First-principles data

Within HSE06, Au5Mo (space group Cmmm) (remark: not the ground state) is found to have a magnetic moment of 0.61 μB/atom. Within MACE-MPA-0 (machine-learned potential), CdNaPbSb (space group F-43m) (remark: without LO-TO splitting) is found to have a highest Γ-point phonon frequency of 126 1/cm. Within MACE-MPA-0 (machine-learned potential), As2B7InP6 (space group P3m1) is found to have a VRH shear modulus G of 35.36 GPa, an E_VRH of 91.86 GPa, an elastic stiffness c11 of 219.9 GPa, an elastic stiffness c12 of 80.71 GPa, an elastic stiffness c13 of 23.05 GPa and an elastic stiffness c33 of 86.85 GPa. Within MS0, Co3Ir2Si5 (space group C2/m) is found to have an electronic density of states near the Fermi level (within about 0.2 eV) of 0.410 states/eV per atom. Within HSE06, cubic perovskite TlNiF3 (space group Pm-3m) is found to have a computed Eg of 4.41 eV. Within r2SCAN+rVV10, C28H32CdO9 (space group C2) (pressurized to 3 GPa) is found to have a me* of 2.58 m0. Within PBEsol, AgCoO2 (space group R-3m) is found to have a wavenumber of the lowest-lying optical phonon at the Brillouin zone centre (negative if imaginary) of -54.47 1/cm. Within r²SCAN, CdHfSe4Zn (space group I-4) is found to have a V/N of 28.1 Å^3/atom. M'-lutetium tantalate (space group P2/c) was studied in r²SCAN, where its me* equals 1.98 m0. Within PBEsol, AgIn6Ni4Pd (space group P2/m) is found to have a V/N of 18.2 Å^3/atom. Within r²SCAN, Co5MoRuW (space group C2) (-0.8% strain applied along the [010] axis) is found to have a longest Ru bond length in the first coordination shell of 2.636 Å and an avg. transverse strain εT of 0.209 %. Within PET-OMAD-S+D3(BJ) (machine-learned potential), Mg2HfZrN4 (space group P2/m) is found to have a bulk modulus B of 188 GPa.